Calculated properties

magnesium aluminate spinel (#227), substitutional Au on the Mg site / G₀W₀@r2SCAN + r2SCAN relaxation energies (remark: spin-orbit coupling matters here, and is left out; less sure for a partly filled d or f shell; the host's gap may be too narrow; a doubtful quasiparticle; not converged with the cell's size; not checked against measurements) / transition level above valence band (+2/+1): 1.72 eV
antiferroelectric PZO, substitutional Ru on the Zr site / r2SCAN with HSE06 band edges (remark: less sure for a partly filled d or f shell; the carriers may be the host's own; a charge may not be stable; the host's gap is unsure) / transition level above valence band (+4/+3): 0.38 eV / transition level below conduction band (+4/+3): 3.48 eV
Al4Sb3As (#215), substitutional I on the Sb site, ordered alloy / r2SCAN+rVV10 with HSE06 band edges (remark: spin-orbit coupling matters here, and is left out; a charge may not be stable) / transition level above valence band (+2/+1): 1.15 eV / transition level below conduction band (+2/+1): 0.27 eV / transition level above valence band (+1/0): 1.24 eV / transition level below conduction band (+1/0): 0.19 eV
InAl3P4 (#215), interstitial Co atom, ordered alloy / r2SCAN with HSE06 band edges (remark: a lower state may be missing; less sure for a partly filled d or f shell; the host's gap may be too narrow) / transition level above valence band (+2/+1): 0.41 eV / transition level below conduction band (+2/+1): 2.00 eV / transition level above valence band (+1/0): 1.61 eV / transition level below conduction band (+1/0): 0.79 eV / transition level above valence band (0/-1): 2.14 eV / transition level below conduction band (0/-1): 0.27 eV
zinc blende ZnSe (#216), substitutional Li on the Zn site neighboring substitutional N on the Se site, most stable geometry for each charge state / r2SCAN (remark: the pair may not be bound; not checked against measurements) / transition level above valence band (-1/-2): 0.65 eV / pressure coefficient of the transition level's height above the valence band (-1/-2): -16 meV/GPa / pressure coefficient of the transition level's depth below the conduction band (-1/-2): 82 meV/GPa
Mo interstitial in a-MgAl2O4, most stable site in each amorphous cell, cell-averaged / PBEsol on r2SCAN geometries (remark: not checked against measurements; a learned potential made the glass) / transition level above valence band (+4/+3): 1.58 eV / transition level above valence band (+3/+2): 2.33 eV
InAl3As4 (P-43m), interstitial Ti, an ordered alloy / DD-RSH-CAM (remark: a lower state may be missing; a less sure level; less sure for a partly filled d or f shell; this method missed its lab check) / transition level above valence band (+2/+1): 0.99 eV / transition level below conduction band (+2/+1): 1.27 eV
zinc-blende ZnS (F-43m), Sn on S's site / HSE06 (remark: the host's gap may be too narrow) / transition level above valence band (+4/+3): 0.62 eV / transition level below conduction band (+4/+3): 2.76 eV / transition level above valence band (+3/+1): 0.67 eV / transition level below conduction band (+3/+1): 2.70 eV / transition level above valence band (+1/0): 1.67 eV / transition level below conduction band (+1/0): 1.71 eV
m-zirconium dioxide, substitutional N on the O site, on O bonded to 3 Zr at 2.09 Å on average, magnetization 0 μB per cell at charge +3 and 1 μB per cell at charge +2, not the lowest-energy form at charge +2 / HISS (remark: one charge is never the lowest (negative U); the spin is unsure; this method missed its lab check) / transition level above valence band (+3/+2): 2.07 eV / transition level below conduction band (+3/+2): 4.07 eV
S-site Ti in free-standing 1T-HfS2 single layer / rev-vdW-DF2 (remark: the same atoms are lower as another defect; such values missed their lab check) / transition level above valence band (+1/0): 0.94 eV / transition level below conduction band (+1/0): 0.28 eV / transition level relative to the vacuum level (+1/0): -5.58 eV
galena (PbS) (Fm-3m), interstitial Ni / HSE06 (remark: a lower state may be missing; spin-orbit coupling matters here, and is left out; less sure for a partly filled d or f shell; this method missed its lab check) / transition level above valence band (+1/0): 0.71 eV / transition level below conduction band (+1/0): 0.09 eV [experiment: PbS (Fm-3m): defect level below the conduction band = 0.03 eV (for Ni, donor, interstitial, Hall effect)]
YAG (YAG), substitutional K on the Al site, Wyckoff 16a site, 6-fold coordinated by O, mean neighbour distance 1.92 Å / DD-RSH-CAM (remark: a lower state may be missing; the host's gap may be too wide) / transition level above valence band (-1/-2): 2.82 eV / transition level below conduction band (-1/-2): 5.26 eV
HZO (#7), substitutional Al on the Zr site neighboring substitutional Y on the Zr site, alloy with ordered site occupancies, energetically preferred defect structure taken separately for each charge / r2SCAN (remark: the pair may not be bound; its two charges lie on unlike sites or axes; not checked against measurements) / transition level above valence band (0/-2): 0.58 eV / pressure coefficient of the transition level's height above the valence band (0/-2): -5 meV/GPa / pressure coefficient of the transition level's depth below the conduction band (0/-2): 18 meV/GPa
silicon carbodiimide nitride (#41), substitutional Sn on the C site / HSE06 (remark: the host's gap may be too narrow) / transition level above valence band (0/-1): 2.75 eV / transition level below conduction band (0/-1): 3.03 eV / transition level above valence band (-1/-2): 3.45 eV / transition level below conduction band (-1/-2): 2.34 eV
monoclinic hafnia, substitutional Mg on the Hf site neighboring an interstitial H atom, total magnetic moment 0 μB for q = +1 and 1 μB for q = 0 / HSE06 (remark: one charge is never the lowest (negative U)) / transition level above valence band (+1/0): 1.44 eV / transition level below conduction band (+1/0): 4.28 eV
cubic aluminum arsenide, substitutional Te on the As site neighboring a vacancy on the As sublattice, most stable geometry for each charge state / HSE06 (remark: the pair may not be bound; not checked against measurements) / transition level above valence band (+2/0): 0.92 eV / pressure coefficient of the transition level's height above the valence band (+2/0): -53 meV/GPa / pressure coefficient of the transition level's depth below the conduction band (+2/0): 32 meV/GPa
alpha-quartz SiO2 (P3221), C on O's site next to interstitial Cu, net spin 1 μB at charge +2 and 2 μB at charge +1 / HSE06 (remark: may be a broken-symmetry spin state; the spin is unsure) / transition level above valence band (+2/+1): 0.98 eV / transition level below conduction band (+2/+1): 6.84 eV
zinc blende gallium arsenide, substitutional Te on the As site neighboring a vacancy on the Ga sublattice, total magnetic moment 2 μB for q = 0 and 1 μB for q = -1 / HISS (remark: this method missed its lab check) / transition level above valence band (0/-1): 0.42 eV / transition level below conduction band (0/-1): 1.30 eV
Zr on Se's site in free-standing monolayer 2H-WSe2 / r2SCAN+rVV10 + SOC (remark: such values missed their lab check) / transition level above valence band (+1/0): -0.20 eV / transition level below conduction band (+1/0): 1.61 eV / transition level relative to the vacuum level (+1/0): -5.29 eV
Ge4Se3S (#2), interstitial H atom, ordered alloy / r2SCAN+rVV10 with HSE06 band edges (remark: a lower state may be missing) / transition level above valence band (+1/-1): 0.87 eV / transition level below conduction band (+1/-1): 0.59 eV
wurtzite gallium nitride (#186), substitutional In on the Ga site neighboring a vacancy on the Ga sublattice, net spin moment: 2 μB for charge -1, 1 μB for charge -2, metastable defect configuration for charge -2 / HSE06 / transition level above valence band (-1/-2): 1.87 eV / transition level below conduction band (-1/-2): 1.34 eV
InAlP2 (#115), substitutional Si on the P site / G₀W₀@r2SCAN + r2SCAN relaxation energies (remark: not converged with the cell's size; not checked against measurements) / transition level above valence band (0/-1): 0.75 eV
hexagonal germania, substitutional Al on the Ge site neighboring a vacancy on the O sublattice, most stable geometry for each charge state / r2SCAN (remark: the pair may not be bound; not checked against measurements) / transition level above valence band (0/-1): 2.75 eV / pressure coefficient of the transition level's height above the valence band (0/-1): -28 meV/GPa / pressure coefficient of the transition level's depth below the conduction band (0/-1): 69 meV/GPa
an extra Ir atom in amorphous SiBCN with 8% H, mean over cells' lowest sites / HSE06 on r2SCAN geometries (remark: not checked against measurements; the glass is a bond-switching model; the guest binds to a flaw of the glass in some cells; an electronic state is unsure; a charge between them is left out, as it didn't stay on the guest) / transition level above valence band (+1/-1): 1.54 eV
Si2N2O (Cmc21), O on N's site, net spin 0 μB at charge -1 and 1 μB at charge -2, in a metastable form at charge -1 / HSE06 (remark: one charge is never the lowest (negative U)) / transition level above valence band (-1/-2): 5.92 eV / transition level below conduction band (-1/-2): 0.67 eV
GaAl3P4 (P-43m), Rh on Al's site, an ordered alloy / DD-RSH-CAM (remark: less sure for a partly filled d or f shell; a charge may not be stable) / transition level above valence band (+2/+1): 0.23 eV / transition level below conduction band (+2/+1): 2.23 eV / transition level above valence band (-1/-2): 2.43 eV / transition level below conduction band (-1/-2): 0.03 eV
β-silicon nitride (#176), substitutional Ge on the Si site neighboring substitutional Ge on the Si site, total magnetic moment 0 μB for q = 0 and 1 μB for q = -1 / HISS (remark: one charge is never the lowest (negative U); the pair isn't bound at some charges; this method missed its lab check) / transition level above valence band (0/-1): 6.26 eV / transition level below conduction band (0/-1): 0.37 eV
zinc blende SiGe, substitutional Ag on the Si site, ordered alloy, total magnetic moment 1 μB for q = 0 and 2 μB for q = -1 / HSE06 (remark: the spin is unsure) / transition level above valence band (0/-1): 0.49 eV / transition level below conduction band (0/-1): 0.60 eV
2H-molybdenum ditelluride (#194), substitutional Sn on the Mo site / r2SCAN+rVV10 with HSE06 band edges (remark: a charge may not be stable) / transition level above valence band (-1/-2): 0.96 eV / transition level below conduction band (-1/-2): 0.23 eV
beta-gallium(III) oxide (#12), O self-interstitial, total magnetic moment 1 μB for q = +1 and 0 μB for q = 0 / r2SCAN (remark: this method missed its lab check) / transition level above valence band (+1/0): 0.64 eV / transition level below conduction band (+1/0): 2.38 eV
B-tantala, interstitial Ru atom / HSE06 (remark: not converged with the cell's size; a lower state may be missing; less sure for a partly filled d or f shell; a charge may not be stable; an unsure finite-size correction; the carriers may be the host's own; the host's gap is unsure; this method missed its lab check) / transition level above valence band (+6/+5): 0.02 eV
wurtzite AlN (P63mc), interstitial O, net spin 1 μB at charge -1 and 0 μB at charge -2, in a metastable form at charge -1 / r2SCAN (remark: one charge is never the lowest (negative U); this method missed its lab check) / transition level above valence band (-1/-2): 1.93 eV / transition level below conduction band (-1/-2): 2.97 eV